First-principles data

| Compound | Symmetry | System | Functional | Remark | Result |
|---|---|---|---|---|---|
| In3SeF7 | P3m1 | two-dimensional structure, 2 layers | LDA | - | cleavage energy Ecl 0.1 J/m^2 |
| Ta26CaC27 | Fm-3m | - | HSE06 | - | DOS within ~0.4 eV of EF 0.243 states/eV per atom |
| ordered MgTe0.5S0.5 | Cm | - | PBEsol | - | formation energy from the elements -1.1 eV atom⁻¹ |
| IrNi5 | P-62m | (10-10) surface, 11.3 Å film | r2SCAN | - | magnetic moment 0.8 μB per atom |
| MgNa3HP2O8 | P-1 | - | r2SCAN+D3(BJ) | - | calculated largest spacing between adjacent energy levels near the Fermi level 5.837 eV; calculated HOMO-LUMO energy gap ΔEHL 5.837 eV |
| AlAuTe2 | I-42d | - | LDA | - | formation energy from the elements -0.1 eV atom⁻¹ |
| SnInLa14 | P4/mmm | neutral In_i center, 32-atom cell, from the pure elements | r2SCAN | - | energy of formation -0.3 eV |
| Mg4Au3Ga | P4/mmm | (110) surface, 4.6 Å film | r2SCAN | - | work function Φ 4.0 eV |
| BiCuO3 | - | film, in (100) orientation,, about 10 Å thick (on the ordered crystal's own axes) | HSE06 | - | calculated Eg 0.0 eV |
| SrCa3Zn2 | P4mm | (110) surface, 10.5 Å film | HISS | - | work function Φ 2.9 eV |
| Al5Cu5Ag2 | P3m1 | - | HSE06 | - | DOS within ~0.4 eV of EF 0.258 states/eV per atom |
| SnCa6SiNF | F-43m | - | optB88-vdW | doubtful: it includes the strain energy of another functional's geometry | mixing energy relative to Ca6Sn2NF and Ca6Si2NF in the Fm-3m structure 6.649 meV per atom |
| Cu4YP2 | P42/mnm | - | r2SCAN+SOC | - | DOS within ~0.4 eV of EF 0.263 states/eV per atom |
| RuCo2Ni2Al5 | P4mm | - | PBEsol | - | DOS within ~0.2 eV of EF 0.457 states/eV per atom; spin polarization near EF 6.75 %; isotropic shear modulus μ (Hill approximation) 103.4 GPa; Hill Young's modulus EH 261.8 GPa; C11 270.1 GPa; C12 152.0 GPa |
| AmOBr | P4/nmm | neutral V_Am center, 24-atom cell, from the pure elements | PBEsol | doubtful | energy of formation 6.7 eV |
| AgPd4La2Si3 | P-4m2 | Li_Pd center (site 2 of 3), 1 in 16 | HSE06 | - | DOS within ~0.4 eV of EF 0.433 states/eV per atom |
| Al2Fe3Si3 | P-1 | Se_Si center (11-fold site), 1 in 12 | PBEsol | - | ΔE_sub 2.2 eV |
| BiSnPt2 (11-20) | P-6m2 | 4.2 Å film | HSE12s | - | calculated Eg 0.0 eV |
| ScFeCo2C | P4/mmm | - | HSE06 | - | DOS within ~0.4 eV of EF 0.205 states/eV per atom; spin polarization near EF -14.33 %; maximum site-projected spin moment 2.522 μB |
| VWGeSi3 | P4mm | (110) surface, 4.5 Å film | r2SCAN | - | surface energy per unit area 2.0 J/m^2 |
| Ga2SnBi2 | I4/mmm | (101) surface, 7.5 Å film | HISS | doubtful: it includes the strain energy of another functional's geometry | surface energy per unit area 0.3 J/m^2 |
| NaGaSe2 | I-42d | - | r2SCAN | - | reciprocal of the direction-averaged inverse hole effective mass 0.533 mₑ; isotropic shear modulus μ (Hill approximation) 8.85 GPa; Hill Young's modulus EH 24.30 GPa; C11 66.97 GPa; C12 25.55 GPa; C13 27.93 GPa |
| HfTe (11-20) | P-6m2 | 7.4 Å film | PBEsol | - | electron affinity χ 3.7 eV |
| InNiLu | P-62m | - | r2SCAN | - | calculated Eg 0.0 eV |